Simulation summary

Task: estimate the HSE06 result for interstitial H near the interface of SiO2 on relaxed Si0.25Ge0.75(001) (1.2 Å into the amorphous SiO2 from interface 2, bonded to 1 Ge at charge +1, bonded to 1 Si at charge -1) (remark: one site in one model; its rebonding leaves an atom further out short of a bond; its depth differs with its charge; this method missed its lab check).
Answer: effective electron correlation energy, U_eff, of the defect in charge state 0 -0.17 eV

Q: What does HISS give for H interstitial (H_i) near the interface, nitrided SiO2 on 4H-SiC polar faces (4.7 Å into the 4H-SiC from interface 2, the C face, (000-1), of 4H-SiC against nitrided SiO2, bonded to 1 C at charge +1, bonded to 4 Si at charge -1) (remark: one site in one model; its depth differs with its charge; the same calculation in HSE06 missed its lab check)?
A: The effective electron correlation energy, U_eff, of the defect in charge state 0 is -1.16 eV.